{"compound": "(2×1) Si(001) with H termination everywhere else", "system": "band of the Si-H stretch of SiH bonded to three Si (2 modes per cell) at the reacting site after the step Cl* + H* → HCl(g) (with one atom from each of two neighbouring top atoms that aren't dimerised (SiH-Cl and SiH-H); each site atom also has an outer H), cell covering 2.4 square nanometres", "method": "r²SCAN+rVV10", "remark": "the product may have lower forms", "intensity-weighted mean harmonic frequency [1/cm]": 2153, "ν_anh (Morse estimate) [1/cm]": 2073, "harmonic wavenumber with deuterium substituted for hydrogen [1/cm]": 1549}
{"compound": "zincblende gallium arsenide", "space_group": "F-43m, No. 216", "system": "oxygen at an interstitial site (O(i)), charge 0, C1 symmetry, local vibrational mode: the highest of 2, an asymmetric As-O-Ga stretch", "method": "r2SCAN", "harmonic vibrational wavenumber [1/cm]": 845, "harmonic frequency calculated in the 64-atom host supercell with one k-point [1/cm]": 840, "harmonic vibrational frequency with ¹⁸O substituted for ¹⁶O at the defect O atom [1/cm]": 801}
{"compound": "amorphous Al2O3 with 7.2 OH per nm²", "system": "band of the Al-O stretch of OH bonded to Al (mixed with the motion of the slab's own bonds; one mode per cell) at the reacting site before the step O-H* + SiMe3(NMe2) → O-SiMe3* + HNMe2, 1.1 nm² cell", "method": "PBEsol", "remark": "such values missed their lab check in r2SCAN+rVV10; one small patch, and a learned potential made the glass", "ω_harm [1/cm]": 798}
{"compound": "gaseous IrO2H⁺", "system": "doublet, cation of: hydridodioxoiridium", "method": "ωB97X-D3(BJ)", "harm. freq. (mode 1/6, ascending) [1/cm]": 256, "harm. freq. (mode 2/6, ascending) [1/cm]": 377, "harm. freq. (mode 3/6, ascending) [1/cm]": 756, "harm. freq. (mode 4/6, ascending) [1/cm]": 1052, "harm. freq. (mode 5/6, ascending) [1/cm]": 1112, "harm. freq. (mode 6/6, ascending) [1/cm]": 2323}
{"compound": "hydroxylated α-cristobalite SiO2(101) (single silanols, 4.9 OH/nm²)", "system": "band of the O-H stretch of OH bonded to Hf and Zr (one mode per cell) at the reacting site after the step Hf-O-H* + ZrCl4 → Hf-O-ZrCl3* + HCl (earlier: HfCl4 binds at O-H and loses Cl as HCl, then H2O replaces the grafted group's Cl with OH, releasing HCl (three times)), cell covering 1.6 square nanometres", "method": "PBEsol", "remark": "such values missed their lab check in r2SCAN+rVV10; the product may have lower forms", "ω_harm [1/cm]": 3685}
{"compound": "monoclinic HfO2", "space_group": "P21/c", "system": "Si on Hf's site next to Y on Hf's site, charge -1, C1 symmetry, local vibrational mode: the highest of 3, mainly a stretch of O-Si", "method": "r2SCAN", "remark": "its lab check passed, but had no case like this; the structure may be metastable in r2SCAN", "harmonic vibrational wavenumber [1/cm]": 929, "harmonic frequency with the defect's ²⁸Si replaced by ³⁰Si [1/cm]": 918, "ω_harm (¹⁶O→¹⁸O, one O at 1.63 Å from defect Si) [1/cm]": 894}
{"compound": "β-Si3N4(0001) with 6.0 NH2/nm² and 6.0 NH/nm²", "system": "band of the scissor of NH2 bonded to Mo (one mode per cell) at the reacting site after the step N-MoF5* + NH3 → N-MoF4(NH2)* + HF (earlier: MoF6 binds at N-H and loses F as HF; one surface proton had also moved), cell covering 1.5 square nanometres", "method": "PBEsol", "remark": "such values missed their lab check in r2SCAN+rVV10; the product may have lower forms", "ω_harm [1/cm]": 1453}
{"compound": "wurtzite GaN", "space_group": "P63mc", "system": "Ge on Ga's site next to Li on Ga's site, charge -1, Cs symmetry, local vibrational mode: the highest of 8, mostly of atoms other than the defect's Li", "method": "PBEsol at r²SCAN's lattice", "remark": "may lie within the host's longitudinal optical band", "harmonic vibrational wavenumber [1/cm]": 753}
{"compound": "4H-silicon carbide", "system": "nitrogen-titanium pair (N(i)–Ti(Si)), 4H polytype, charge -1, Cs symmetry, local vibrational mode: the highest of 4, an asymmetric C-N-Si stretch", "method": "RPBE at r²SCAN's lattice", "harmonic vibrational wavenumber [1/cm]": 1397}
{"compound": "clean Si0.75Ge0.25(001)-2×1", "system": "band of the antisymmetric Si-Cl stretch of Cl bonded to Si (one mode per cell) at the reacting site after the step SiH2Cl2(g) → SiHCl2* + H* (at the two atoms of one dimer (bare Si and bare Si)), cell covering 2.4 square nanometres", "method": "PBEsol", "remark": "the product may have lower forms", "ω_harm [1/cm]": 554}
{"compound": "monoclinic ZrO2", "space_group": "P21/c", "system": "interstitial H next to interstitial H, charge 0, C1 symmetry, local vibrational mode: the 3rd highest of 4, a rattling of H2 mixed with its rotation, which is far from harmonic", "method": "RPBE at r²SCAN's lattice", "harmonic vibrational wavenumber [1/cm]": 1040}
{"compound": "ordered Hf0.5Zr0.5O2", "space_group": "Pc, No. 7", "system": "hydrogen-aluminum pair (H(i)–Al(Hf)), polar orthorhombic phase, Hf and Zr in alternate (001) planes, charge 0, C1 symmetry, local vibrational mode: the 2nd highest of 2, a bend or wag of H across its bond to O", "method": "r2SCAN", "harmonic vibrational wavenumber [1/cm]": 1094, "harmonic LVM frequency ω after D-for-H substitution at the defect [1/cm]": 804, "ω_harm (¹⁶O→¹⁸O, one O at 0.98 Å from defect H) [1/cm]": 1092}
{"compound": "(NH2 + H)/AlN(10-10) at full coverage (one NH2 atop each surface Al, one H atop each surface N)", "system": "band of the bend of NH bonded to Al and Hf (mixed with the rock of NH2 bonded to Al; the lower in wavenumber of 2 such; one mode per cell) at the reacting site after the step N-H* + Hf(NMe2)4 → N-Hf(NMe2)3* + HNMe2, cell covering 0.9 square nanometres", "method": "r²SCAN+rVV10", "remark": "noisy force constants; the product may have lower forms", "ω_harm [1/cm]": 699}
{"compound": "C (carbon)", "space_group": "Fd-3m, No. 227", "system": "oxygen at an interstitial site (O(i)), charge 0, C2 symmetry, local vibrational mode: the 2nd highest of 2 found about its light atoms, mostly of atoms other than the defect's O", "method": "RPBE at r²SCAN's lattice", "harmonic vibrational wavenumber [1/cm]": 1447}
{"compound": "gaseous Co(NH2)⁻", "system": "quartet, anion of: amidocobalt", "method": "ωB97X-D3(BJ)", "harm. freq. (mode 1/6, ascending) [1/cm]": 361, "harm. freq. (mode 2/6, ascending) [1/cm]": 516, "harm. freq. (mode 3/6, ascending) [1/cm]": 553, "harm. freq. (mode 4/6, ascending) [1/cm]": 1537, "harm. freq. (mode 5/6, ascending) [1/cm]": 3471, "harm. freq. (mode 6/6, ascending) [1/cm]": 3559}